lead tin telluride (PbSn4Te5) (space group I4/mmm), (100) biaxial strain, ε∥ = +3%, ε⊥ = 0
functional: PET-MAD-S 1.6 (machine-learned potential)
strain energy per atom: 15.24 meV per atom
mean in-plane normal stress in the tension-positive convention: 2.348 GPa

ZnIn2S4 (zinc indium sulfide), freestanding sheet, uniaxial strain εxx = -3%, x ∥ shortest lattice vector
functional: PET-OMat-S (machine-learned potential)
strain energy per atom: 4.852 meV per atom
uniaxial stress (tension positive): -2.737 N/m

zincblende aluminum phosphide (space group F-43m), +2.4% (110) biaxial strain
functional: rSCAN
strain energy per atom: 13.66 meV per atom
mean in-plane normal stress in the tension-positive convention: 4.383 GPa

CdI2-type magnesium bromide (space group P-3m1), +1% (0001) biaxial strain
functional: PBE+D3(BJ)
strain energy per atom: 1.058 meV per atom
mean in-plane normal stress in the tension-positive convention: 0.705 GPa

SnSi2 (space group I-4m2), -1.6% biaxial strain in the (110) plane
functional: LDA
strain energy per atom: 4.894 meV per atom
mean in-plane normal stress in the tension-positive convention: -2.038 GPa

cubic copper chromite, +1.5% (111) biaxial strain
functional: PET-OMat-S (machine-learned potential)
strain energy per atom: 4.272 meV per atom
mean in-plane normal stress in the tension-positive convention: 4.041 GPa

lithium hafnium oxide (Li8HfO6) (space group R-3), (0001) biaxial strain, ε∥ = +1.6%, ε⊥ = 0
functional: MACE-MPA-0 (machine-learned potential)
strain energy per atom: 3.459 meV per atom
mean in-plane normal stress in the tension-positive convention: 3.676 GPa

HfSe2 (hafnium diselenide) (space group P2_1/c), (100) biaxial strain, ε∥ = +2%, ε⊥ = 0
functional: PET-OMAD-S (machine-learned potential)
strain energy per atom: 8.789 meV per atom
mean in-plane normal stress in the tension-positive convention: 3.011 GPa